DFT results

Pbcn Mo2C(101) on Fm-3m HfO2(111) by r2SCAN+rVV10 with HSE06 band edges (remark: this method failed a lab check: a barrier's change between two metals on one substrate) → Schottky barrier Φn 2.04 eV, Schottky barrier Φp 3.39 eV
SrTe(100) (Fm-3m) grown on ThCu2P2(0001) (P-3m1) by r2SCAN+rVV10 with HSE06 band edges → VBM of SrTe relative to ThCu2P2 -0.57 eV, CBM of SrTe relative to ThCu2P2 1.28 eV
ScB12 on 6H-SiC(0001) by r2SCAN with HSE06 band edges (remark: this method failed its lab check) → Schottky barrier Φn 0.52 eV, Schottky barrier Φp 2.38 eV
c-BN(001)–IrO2 interface by r2SCAN with HSE06 band edges (remark: this method failed its lab check) → Schottky barrier Φn 3.09 eV, Schottky barrier Φp 2.69 eV
1L MoTe2/TiN(100) by r2SCAN+rVV10 with HSE06 band edges (remark: this method failed a lab check: a barrier's change between two contacts, against spectra) → Schottky barrier Φn 0.198 eV, Schottky barrier Φp 1.178 eV
YAg(110) (Pm-3m) grown on NbRh3(100) (Pm-3m) by r2SCAN+rVV10 → ideal work of separation (W_sep) 3.77 J/m², shortest interatomic distance across the interface 2.54 Å, work function difference (YAg minus NbRh3) -1.20 eV
ZrSi(111) (Cmcm) on an In4Se3(010) (Pnnm) substrate by r2SCAN+rVV10 with HSE06 band edges (remark: this method failed a lab check: a barrier's change between two metals on one substrate) → Schottky barrier Φn -0.09 eV, Schottky barrier Φp 0.71 eV
Bi(01-12) (R-3m) grown on Zn2SiO4(11-20) (R-3) by r2SCAN+rVV10 → shortest interatomic distance across the interface 2.17 Å, interface dipole -1.85 eV
InAs0.5625Sb0.4375/In0.625Al0.25Ga0.125Sb heterojunction, strained to InAs0.5625Sb0.4375 (001) by HSE06 + spin-orbit coupling (remark: a layer has next to no gap) → CBM of In0.625Al0.25Ga0.125Sb relative to InAs0.5625Sb0.4375 0.770 eV, VBM of InAs0.5625Sb0.4375 relative to In0.625Al0.25Ga0.125Sb -0.223 eV, computed bandgap of InAs0.5625Sb0.4375 0.028 eV, computed bandgap of In0.625Al0.25Ga0.125Sb 0.575 eV
LaAlO3(110) (Pm-3m) (distorted by relaxation) grown on Rh(110) (Fm-3m) by r2SCAN+rVV10 (remark: an idealized interface; this method failed its lab check) → static (relaxed-ion) inverse interfacial capacitance -0.4 m²/F, relaxed-ion equivalent oxide thickness change ΔEOT -0.1 Å
InGaAs2 channel with a Ga2Si2O7 dielectric by r²SCAN (remark: a learned potential made the glass; this method failed its lab check) → density ρ of the insulating film 3.171 g/cc, ε∞ of the gate dielectric 2.478
double-layer Nb2CS2 by r2SCAN+rVV10 (remark: this method failed a lab check: work of separation) → work of adhesion (Wad) 0.381 J/m²
GaN(000-1)–RuO2 interface by r²SCAN → areal energy density of the interface -1.18 J/m²
Ni3Sn4 on AlN(0001) by r²SCAN → areal energy density of the interface 2.05 J/m²
NaTaO3(010) covered by Sb(0001) by r2SCAN+rVV10 → interfacial distance 2.49 Å
Zr3GeO8(101) (I-42m) grown on Ag(111) (Fm-3m) by r2SCAN+rVV10 (remark: an idealized interface; this method failed its lab check) → inverse interfacial capacitance density in the optical limit 1.6 m²/F, interface contribution to EOT (frozen ions) 0.5 Å
Ni3Ge(110) (Pm-3m) on a PbBrF(001) (P4/nmm) substrate by r2SCAN+rVV10 with HSE06 band edges (remark: this method failed a lab check: a barrier's change between two metals on one substrate) → Schottky barrier Φp 2.75 eV
Al0.25Ga0.75P/Al0.4375Ga0.5625P heterojunction, strained to GaP (001) by HSE06 + spin-orbit coupling → CBM of Al0.4375Ga0.5625P relative to Al0.25Ga0.75P -0.115 eV, VBM of Al0.25Ga0.75P relative to Al0.4375Ga0.5625P 0.105 eV, computed bandgap of Al0.25Ga0.75P 2.226 eV, computed bandgap of Al0.4375Ga0.5625P 2.216 eV
CoY gate on HfO2 by r2SCAN with HSE06 band edges (remark: a learned potential made the glass; doubtful) → Schottky barrier Φp 4.48 eV
PbFI on WSi2N4 by HSE06 with r2SCAN's spin-orbit shift → computed bandgap of WSi2N4 2.730 eV, computed bandgap of PbFI 2.774 eV
LaOs2 on 6H-SiC(0001) by r²SCAN → areal energy density of the interface 1.39 J/m²
Zn0.625Cd0.375S0.9375Te0.0625/MgS on MgS(001) by HSE06 + spin-orbit coupling → CBM of MgS relative to Zn0.625Cd0.375S0.9375Te0.0625 0.943 eV, VBM of Zn0.625Cd0.375S0.9375Te0.0625 relative to MgS 1.311 eV, computed bandgap of Zn0.625Cd0.375S0.9375Te0.0625 2.285 eV, computed bandgap of MgS 4.539 eV
P-4m2 InGaAs2(112) [zincblende (110)] on F-43m CdSe(110), fit 2 by r2SCAN+rVV10 (remark: not checked against measurements) → VBM of InGaAs2 relative to CdSe 0.77 eV, CBM of InGaAs2 relative to CdSe 0.09 eV
Pm-3n W(111) on I4/mmm Pt2Si(101) by r2SCAN+rVV10 → ideal work of separation (W_sep) 4.81 J/m², shortest interatomic distance across the interface 2.66 Å, work function difference (W minus Pt2Si) -0.49 eV
anatase-type TiO2(101) covered by Ti(0001) by r2SCAN+rVV10 with HSE06 band edges → Schottky barrier Φn -0.04 eV [observed: Ti on TiO2: Schottky barrier for electrons 0.13 eV (8 nm thin film, I-V)]
InAlP2(001)–WB2 interface by r2SCAN with HSE06 band edges (remark: this method failed its lab check) → Schottky barrier Φn 1.01 eV, Schottky barrier Φp 1.23 eV
SiGe(001)–WIr3 interface by r²SCAN → areal energy density of the interface 0.54 J/m²
CuAl2(211) (I4/mcm) grown on BiOF(001) (P4/nmm) by r2SCAN+rVV10 → shortest interatomic distance across the interface 1.77 Å, interface dipole 0.32 eV
P42/nmc HfO2(001), distorted by relaxation, on Fm-3m TaC(100) by r2SCAN+rVV10 (remark: an idealized interface; this method failed its lab check) → inverse interfacial capacitance density in the optical limit 0.3 m²/F, interface contribution to EOT (frozen ions) 0.1 Å
Ti5Si3(0001) film on Si(111) substrate, W on the Ti site at the interface, 0.49×10¹⁴/cm² by r²SCAN (remark: an idealized interface; this method failed its lab check) → Schottky barrier height change for electrons relative to the clean interface -0.01 eV
R-3 CaSnO3(0001) on P41212 SiO2(101) by r2SCAN+rVV10 → ideal work of separation (W_sep) 0.51 J/m², shortest interatomic distance across the interface 2.23 Å, interface dipole -2.01 eV
RuGe(110) (P2_13) grown on In2O3(110) (Ia-3) by r2SCAN+rVV10 with HSE06 band edges → VBM of RuGe relative to In2O3 2.79 eV, CBM of RuGe relative to In2O3 0.74 eV